Computed values

compound & system & theory & remark & result \\
\hline
the reaction CH3NHCHCH2* → CH3NHCCH2* + H* on Co/Si-terminated CoSi(100) & - & harmonic transition-state theory on RPBE//rev-vdW-DF2 & - & log10 k_fwd (s⁻¹) at 200 °C 7.5; log10 k_fwd (s⁻¹) at 300 °C 8.6; log10 k_fwd (s⁻¹) at 400 °C 9.5; log10 kb (s⁻¹ per site, unit coverages) at 300 °C 10.3; log10 of the fraction of gas-phase collisions with the surface that lead to reaction at 300 °C -4.4 \\
Mo(110) (clean surface) & ordered monolayer of the thiol C2H6S (R-SH → RS* + ½ H2, R = ethyl), molecules packed at 3.58 per nm², 1 to a cell & BEEF-vdW on rev-vdW-DF2 geometries & not checked against measurements & energy change per molecule on reaction of the gas with the uncoated surface (negative if energy is released) -2.29 eV; WF of the uncoated surface 4.79 eV \\
low-density amorphous InGaZnO4 (4.75 g/cm³) & O atom (bonded to 2 In and 1 Ga; 2.40 Å from the defect) at interstitial H (charge -1; as H on metal; nearest metals Ga at 1.5 Å, In at 3.0 Å, Ga at 3.2 Å, Ga at 3.4 Å and Ga at 3.5 Å) & r²SCAN & not checked against measurements; a learned potential made the glass; usually not the lowest form at this charge; without the cell's charged background, about 0.2 eV higher per unit of positive charge; with the core hole its sign may differ & initial-state O 1s core-level binding energy shift relative to the O average in the defect-free film -0.73 eV; initial-state O 1s core-level binding energy shift relative to the same atom in the defect-free structure -0.08 eV \\
gas-phase electron-impact dissociative ionization e + TeHF → TeH⁺ + F + 2e & - & r2SCAN-D4//ωB97X-D3(BJ) & not checked against measurements & thermochemical onset at 0 K 12.41 eV \\
H2O2 on clean monoclinic ZrO2(-111) & undissociated, 0.75 molecules/nm² & r2SCAN+rVV10 & at best metastable, as a reacted form is lower in r2SCAN+rVV10 & adsorption energy E_ads (negative = exothermic) -1.50 eV \\
interstitial H near the interface of Si4O5N2 on Si(001) & 4.3 Å into the amorphous Si4O5N2 from interface 1, bonded to 1 N at charge +1, bonded to 1 Si at charge -1 & TASK & one site in one model; the same calculation in HSE06 missed its lab check & ε(+1/-1) − E_VBM, Si 0.37 eV \\
gas-phase electron-impact dissociative ionization CClBr3 + e⁻ → Br⁺ + CClBr2 + 2e⁻ & - & ωB97M-V//ωB97X-D3(BJ) & - & thermochemical onset at 0 K 13.92 eV \\
Si• with Ge, O and Si back bonds near the interface of HfO2/SiO2 on Si0.5Ge0.5(001) coherently strained to Si & 0.4 Å into the Si0.5Ge0.5 from interface 4, the lower (001) face of Si0.5Ge0.5 against SiO2, total charge +1, reaction: Si-H + H on an anion → bare Si + H2 & HISS + transition-state theory with a kT/h prefactor & one path at one site in one model; the same calculation in HSE06 missed its lab check & log10 of the ZPE-corrected reverse rate constant in s⁻¹ at 125 °C 3.7; log10 of the ZPE-corrected reverse rate constant in s⁻¹ at 400 °C 7.7 \\
a 3-layer stack of MoS2 in AbA CaC AbA stacking & sites lettered from the bottom, anions in capitals & rev-vdW-DF2 & not checked against measurements & lattice constant set equal to that of the freestanding monolayer 3.163 Å; binding energy per interface between layers 22.61 meV/Å²; electrostatic potential jump from the vacuum below to the vacuum above 0.0 mV; 2D electric polarization along the upward surface normal 0.000 pC/m \\
Mo(110)/amorphous Al2O3/Mo(110) stack & Mo atom (bonded to 10 Mo at 2.63 to 3.14 Å and 2 Al at 2.88 to 3.00 Å; in the electrode's outer plane) in a stack & r2SCAN ΔSCF & atoms' shifts narrowly missed their lab check; one small model of the interface; the stack has a lower, rebuilt form & XPS binding energy of Mo 3d5/2 with respect to the Fermi level, calibrated to a single experimental line 227.89 eV; Mo 3d BE shift vs. the electrode-interior average -0.19 eV \\
the gas-phase reaction MoCl5(C2H4) → MoCl5 + C2H4 & - & CCSD(T)//PBE0-D3(BJ) & - & BDE at 298 K 22.8 kJ/mol \\
surface reaction Zn(C2H5)2Cl(ads) + RuCl3(ads) → Ru(C2H5)Cl3(ads) + Zn(C2H5)Cl(ads) on Ru(0001) & - & rev-vdW-DF2 & this method missed its lab check; only an estimate, as no saddle converged; a reactant or product has no intact minimum & activation energy relative to the separately adsorbed reactants 0.12 eV \\
MoO2Cl2 adsorbed on hydroxylated monoclinic HfO2(001), with 7.6 bridging OH per nm² & coverage 0.95 per nm², intact & ωB97M-V//r2SCAN+rVV10 & not checked against measurements & adsorption energy E_ads (negative = exothermic) -2.11 eV \\
gaseous GaMe(NiPr2)⁻ & singlet, anion of: (diisopropylamido)(methyl)gallium & ωB97X-D3(BJ) & - & zero-point energy 6.222 eV \\
amorphous form of In2O3 & In atom (bonded to 6 O; 3.76 Å from the defect) at interstitial H (charge -1; as H on metal; nearest metals In at 1.8 Å, In at 1.9 Å, In at 2.8 Å, In at 2.9 Å and In at 3.5 Å) & HSE06 on r2SCAN geometries & such values missed their lab check, which had only other elements; a learned potential made the glass; usually not the lowest form at this charge & ¹¹⁵In C_Q 206 MHz \\
bare TiN(100) & C atom (bonded to H, O and C, and to Ti of the surface) of intact adsorbed benzaldehyde, coverage 0.86 per nm² & PBEsol ΔSCF on r2SCAN+rVV10 geometries & not checked against measurements & core-level C 1s binding-energy shift (relative to C bonded to H, O and C in gaseous benzaldehyde, after adding the adsorbate-free surface's work function) -4.77 eV \\
amorphous In-Zn oxide (In:Zn = 1:3) & Zn atom (bonded to 4 O; 3.40 Å from the defect) at interstitial H (charge -1; as a hydroxyl; nearest metals Zn at 2.4 Å, Zn at 2.4 Å, In at 2.5 Å, In at 2.6 Å and Zn at 3.4 Å) & HSE06 on r2SCAN geometries & such values missed their lab check; a learned potential made the glass; it may ionize in a larger cell; metals trap two of the electrons, and in HSE06 such forms are almost never as stable as charge +1 & C_Q (e²qQ/h) of ⁶⁷Zn -24.2 MHz \\
W(110)/w-AlN(0001)/W(110) capacitor in short circuit & 12 cation layers thick, bcc W strained to match the film, abrupt interfaces, single domain & PBEsol on r2SCAN+rVV10 geometries & the same calculation in r2SCAN+rVV10 missed its lab check; includes any change in the interface's bonding & ΔφBn on switching P from pointing toward the electrode to pointing away from it -0.81 eV \\
an isolated pair of neutral K and Ta atoms & lowest electronic state found, relative to the separate atoms & scalar-relativistic ωB97M-V & not checked against measurements; lacks spin-orbit coupling, which matters here & E_int at R = 1 Å 145.3 eV; E_int at R = 1.1 Å 95.49 eV; E_int at R = 1.2 Å 63.69 eV; E_int at R = 1.3 Å 42.94 eV; E_int at R = 1.4 Å 29.13 eV; E_int at R = 1.5 Å 19.79 eV \\
O⁻ production by DEA to gas-phase ZrOF with ZrF as the neutral fragment & - & B2GP-PLYP-D3(BJ)//ωB97X-D3(BJ) & not checked against measurements; a ground state's spin is unsure; spin-contaminated & thermochemical onset at 0 K 6.47 eV \\
one K atom on free-standing monolayer 1H-WSe2 with O in place of one Se of the upper face & - & HSE06+rVV10 on r2SCAN+rVV10 geometries & not checked against measurements & Eb(top→bottom) through the sheet, referenced to the landing site 7.81 eV; bottom-to-top penetration barrier (Eb) from the as-landed adsorbed state 7.21 eV \\
planar-constrained hexagonal h-AlN with 33.3% of the cations replaced by In & no applied stress, one SQS realization with cell contents Al32In16N48 & r2SCAN+rVV10 & - & ECN of Al 4.1; average length of bonds to Al 1.954 Å; ECN of In 4.6; average length of bonds to In 2.159 Å; ECN of N 4.0; average length of bonds to N 2.003 Å \\
HfO2 (polar orthorhombic Pca2₁) doped with Ca on 3.12% of the cation sublattice and charge-balanced by vacancies on 1.56% of O sites & (001) film, εxx = εyy = +1%, single SQS cell (Hf31CaO63) & r2SCAN+rVV10 & - & ECN of Ca 5.9; average length of bonds to Ca 2.304 Å; ECN of Hf 6.6; average length of bonds to Hf 2.135 Å; ECN of O 3.4; average length of bonds to O 2.137 Å \\
rocksalt-structured AlN with 12.5% of its cation sites taken by Ca and 12.5% by Ti & no applied stress, one SQS realization with cell contents Al36Ca6Ti6N48 & r²SCAN & the same calculation in r2SCAN+rVV10 missed its lab check & energy relative to the wurtzite phase 292.0 meV per formula unit \\